First-principles data

Task: estimate the LDA result for the (110) face of TiMnPtAl intermetallic [F-43m] (8.5 Å film) (remark: doubtful).
Answer: net magnetic moment μ 0.5 μB/atom

Task: estimate the PBEsol+SOC result for the (100) face of Ce2Pd2Cd intermetallic [P4/mbm] (3.8 Å film).
Answer: net magnetic moment μ 0.4 μB/atom

Task: estimate the r2SCAN result for the (110) face of Y3Co2Zn intermetallic [P4/mmm] (7.1 Å film).
Answer: net magnetic moment μ 0.3 μB/atom

Task: estimate the HISS result for the (100) face of sodium strontium cobalt oxide (Na2SrCoO4) [I-4] (5.7 Å film).
Answer: net magnetic moment μ 0.4 μB/atom

Task: estimate the r2SCAN result for Ca2RuCuO6 [R3] (remark: doubtful).
Answer: net magnetic moment μ 0.1 μB/atom

Task: estimate the PBEsol+U+SOC result for barium cobalt oxide (BaCoO2) [P3_121].
Answer: net magnetic moment μ 0.7 μB/atom

Q: What does PBEsol give for the (100) face of magnesium manganese germanide (MgMnGe) [P4/nmm] (7.7 Å film)?
A: The net magnetic moment μ is 0.8 μB/atom.

Task: estimate the PBEsol result for a (100)-oriented orthorhombic GdVO3 surface (8.4 Å film) (remark: not the ground state).
Answer: net magnetic moment μ 1.8 μB/atom

Task: estimate the HSE12 result for VNbO4 [C2/c].
Answer: net magnetic moment μ 0.3 μB/atom

Q: What does HSE06 give for the (110) face of Fe2PtPd intermetallic [P4/mmm] (5.7 Å film) (remark: doubtful: the run may have ended in a false, metastable or unconverged electronic or spin state)?
A: The net magnetic moment μ is 1.9 μB/atom.

Task: estimate the r2SCAN result for the (001) face of CoCu8 intermetallic [I4/mmm] (5.3 Å film).
Answer: net magnetic moment μ 0.2 μB/atom

Task: estimate the PBEsol result for the (111) surface of CrRh3 [Pm-3m] (8.6 Å film).
Answer: net magnetic moment μ 0.4 μB/atom